First-principles data

GaN, complex of Be at the Ga position and a vacant Ga site, charge -2, spin 1, about C1 symmetry, nucleus: Ga with 4 N at 1.92 to 1.96 Å, 5.23 Å from the atom with the most spin; HSE06 (remark: the isotropic part lacks core polarization); ⁶⁹Ga principal hyperfine coupling constant (smallest in magnitude): -49.8 MHz; middle principal value of A(⁶⁹Ga) by magnitude: -51.2 MHz; largest-magnitude principal value of the ⁶⁹Ga hyperfine tensor: -51.4 MHz